With ωB97M-V//ωB97X-D3(BJ), we obtain for I atom loss from gaseous GaH2I to form GaH2 (remark: not checked against measurements) an energy required to break the bond at T = 0 K of 3.19 eV. With r2SCAN-D4//ωB97X-D3(BJ), we obtain for the gas-phase dissociation VOCl3 → VCl3 + O (remark: not checked against measurements) an energy required to break the bond at T = 0 K of 6.13 eV. With CCSD(T)//ωB97X-D3(BJ), we obtain for the gas-phase dissociation SiCl2(PMe3) → SiCl2 + PMe3 (remark: not checked against measurements) an energy required to break the bond at T = 0 K of 1.06 eV. Calculations on the gas-phase dissociation SnHI → SnI + H with B2GP-PLYP-D3(BJ)//ωB97X-D3(BJ) (remark: not checked against measurements) yield an energy required to break the bond at T = 0 K of 2.37 eV. Calculations on the gas-phase dissociation Mo(NtBu)2(OH) → Mo(NtBu)(OH) + NtBu with B2GP-PLYP-D3(BJ)//ωB97X-D3(BJ) (remark: not checked against measurements) yield an energy required to break the bond at T = 0 K of 4.87 eV. With ωB97M-V//ωB97X-D3(BJ), we obtain for the gas-phase dissociation MoO2Cl2(SMe2) → MoOCl2(SMe2) + O (remark: not checked against measurements; a ground state's spin is unsure) an energy required to break the bond at T = 0 K of 5.17 eV. With ωB97M-V//ωB97X-D3(BJ), we obtain for the gas-phase dissociation Zr(SiH3)(OMe)3 → Zr(OMe)3 + SiH3 (remark: not checked against measurements) an energy required to break the bond at T = 0 K of 2.68 eV. With PBE0-D3(BJ)//ωB97X-D3(BJ), we obtain for the gas-phase dissociation Fe(NO)2 → Fe(NO) + NO (remark: not checked against measurements; a ground state's spin is unsure) an energy required to break the bond at T = 0 K of 2.45 eV. With B2GP-PLYP-D3(BJ)//ωB97X-D3(BJ), we obtain for the gas-phase dissociation InH3(NCMe) → InH3 + MeCN (NCMe: acetonitrile) (remark: not checked against measurements) an energy required to break the bond at T = 0 K of 0.57 eV. Calculations on the gas-phase dissociation EtCOOH → CH3CHC(O)OH + H (parent molecule: propionic acid) with B2GP-PLYP-D3(BJ)//ωB97X-D3(BJ) (remark: not checked against measurements) yield an energy required to break the bond at T = 0 K of 3.87 eV. Calculations on the gas-phase dissociation GaHMeCl → GaHMe + Cl with r2SCAN-D4//ωB97X-D3(BJ) (remark: not checked against measurements) yield an energy required to break the bond at T = 0 K of 4.62 eV. With ωB97M-V//ωB97X-D3(BJ), we obtain for the gas-phase dissociation GaMe2(tBu) → GaMe2 + tBu (remark: not checked against measurements) an energy required to break the bond at T = 0 K of 2.72 eV.